1. Fe3SnV2(PO4)6 [No. 1]: r²SCAN+U Fe-site μ_spin magnitude (incl. SOC) 3.99 Bohr magnetons
2. lithium copper cobalt oxide Li2CuCo2O6 [No. 12]: r²SCAN+U shifted to the HSE06 gap refractive index along c* at a wavelength of 589 nm 1.87, refractive index along the b axis at 589 nm 3.95, refractive index at 589 nm for light polarized along a 3.47
3. scandium vanadium oxide Sc6VO12 [No. 148]: DFT (r2SCAN) V/N 11.0 Å3/atom
4. BaBi intermetallic [No. 12]: r²SCAN+rVV10 electronic density of states N(E_F) with SO coupling 0.22 per eV per atom
5. YMg2Rh2 intermetallic [No. 127]: DFT (r2SCAN) (remark: metallic, and in good metals electrons carry most of the heat) Pugh ratio (K/G) 2.13, P-wave velocity V_P 4.98 km s⁻¹, transverse speed of sound 2.67 km s⁻¹, average sound speed v_avg 2.98 km s⁻¹, Debye temperature 339 K, minimal lattice thermal conductivity (k_min) 0.84 W/m-K
6. yttrium tantalum oxide YTa3O9 [No. 11]: DFT (r2SCAN) mean Bader effective charge Q_B of Y 2.31 e, mean Bader effective charge Q_B of Ta 3.04 e, mean Bader effective charge Q_B of O -1.27 e
7. AgPO3 [No. 62]: r²SCAN shifted to the HSE06 gap direct absorption edge (α = 1 μm⁻¹) 4.97 eV, theoretical offset of the absorption onset above the band gap 1.33 eV, direct absorption edge (α = 10 μm⁻¹) 6.09 eV, linear absorption coefficient (direct transitions, 589 nm) 0.00 per μm, ideal PCE at 0.5 μm absorber thickness (direct transitions only) 0.0 %
8. Ca2RhSn6 [Amm2]: DFT (r2SCAN) Re ε_r at 633 nm wavelength -2.9, ε_2 at 633 nm 15